First-principles data

## Be4ZrN4 [I4/m], (301) surface
r²SCAN results
surface energy per unit area: 1.59 J m-2

## LaRuSiO5 [C2/c]
r2SCAN+rVV10 results
total magnetic moment per atom: 0.00 μB/atom

## MnCoRhAs [F-43m, #216]
r²SCAN results
ΔHf: -0.29 eV atom⁻¹

## Nb4Si3 [C2/c, #15]
r²SCAN results
atomic volume: 15.8 Å^3/atom

## zinc aluminum telluride (ZnAl2Te4) [I-4, #82]
r2SCAN+rVV10 results
total magnetic moment per atom: 0.00 μB/atom

## RhTaMoO7 [P21212, #18]
r2SCAN+rVV10 results
D_calc: 7.31 g/cc
energy relative to competing phases: 1 meV/atom
cohesive energy (E_coh): 6.19 eV atom⁻¹

## SrPtAl [P-6m2, #187]
r²SCAN results
K0: 64 GPa

## BaGa3SbO5 [Imma, #74]
r²SCAN results
D_calc: 5.18 g/cc
energy relative to competing phases: 281 meV/atom
cohesive energy (E_coh): 4.54 eV atom⁻¹
DOS(EF): 0.12 per eV per atom

## AgGaSnO2 [Pca21, #29]
r2SCAN+rVV10 results
atomic volume: 14.6 Å^3/atom

## YV5Co3 [Pmmm, #47]
r²SCAN results
D_calc: 6.77 g/cc
energy relative to competing phases: 45 meV/atom
cohesive energy (E_coh): 4.73 eV atom⁻¹
DOS(EF): 0.56 per eV per atom

## calcium metasilicate (CaSiO3) [R-3, #148]
r²SCAN results
shear modulus G: 37 GPa
E-modulus: 94 GPa

## Ag2InAs [F-43m, #216]
r2SCAN+rVV10 results
ΔHf: 0.16 eV atom⁻¹

## V7CrGa4N4 [P-3m1, #164]
r²SCAN results
calculated electronic band gap: 0.00 eV

## MgFe2ZnGe2 [P4/nmm, #129]
r²SCAN results
K0: 96 GPa

## Ca4P2Se [R-3m, #166]
r²SCAN results
calculated minimum vertical gap between the valence and conduction bands: 1.77 eV

## ZnTi2Te4 [C2/m, #12]
r²SCAN results
largest atom-resolved magnetic moment: 0.89 μB
saturation magnetization: 0.13 T
magnitude of the spin polarisation P at the Fermi energy: 99 %
energy of the lowest non-ferromagnetic order relative to the ferromagnetic state: 6 meV per magnetic atom

## BaCrRuH6 [Cc, #9]
r2SCANh results
calculated minimum vertical gap between the valence and conduction bands: 1.86 eV
D_calc: 4.79 g/cc
energy relative to competing phases: -5 meV/atom

## MnFePd2 [P4/mmm]
r²SCAN results
ΔHf: -0.25 eV atom⁻¹

## diiodine pentoxide (I2O5) [P21/c, #14]
r2SCANh results
calculated electronic band gap: 4.00 eV

## Nd2PdGeRu2O12 [P312]
r2SCAN+rVV10 results
D_calc: 6.24 g/cc
energy relative to competing phases: 5 meV/atom

## Co8Sn [I4/mmm]
GGA-PBEsol results
atomic volume: 11.3 Å^3/atom

## CuNi4Se5 [C2/m]
r2SCAN+rVV10 results
largest atom-resolved magnetic moment: 1.14 μB
saturation magnetization: 0.00 T
magnitude of the spin polarisation P at the Fermi energy: 0.00 %

## LiMgZnCoMn2O8 [P43]
r2SCAN+U results
atomic volume: 9.8 Å^3/atom

## Ag4NiTe4 [P21/c, #14]
r2SCAN+rVV10 results
ΔHf: -0.09 eV atom⁻¹